First-principles data

compound  symmetry  system  functional  remark  result
amorphous SiO2 with 2.1 OSiMe3 and 2.1 OH per nm²  -  etch step (*O)3Si(OH) + HCl(g) → (*O)2SiCl(OH) + *OH (HCl breaking the Si-O back bond), at the Si that starts bonded to O at 1.61, O at 1.61, O at 1.62 and O at 1.65 Å, whose 1.65 Å bond breaks, 1.45 nm² cell  HSE06-D3(BJ)//r2SCAN+rVV10 with a CCSD(T) cluster correction  not checked against measurements; one patch of a glass that a learned potential made; one site of one small amorphous model; the reference surface relaxed to a lower form  E_ads of the reactant (negative if bound) -0.31 eV; relative energy of the product (separated reactants = 0) 1.64 eV
cubic Rh (rhodium)  Fm3̄m  S at a vacancy trap site  RPBE on rescaled r2SCAN geometries  not checked against measurements  base-10 logarithm of the number of vacancies per host atom needed to bind half of the sulfur atoms at 100 °C -33.9; base-10 logarithm of the number of vacancies per host atom needed to bind half of the sulfur atoms at 400 °C -19.6; base-10 logarithm of the number of vacancies per host atom needed to bind half of the sulfur atoms at 800 °C -13.1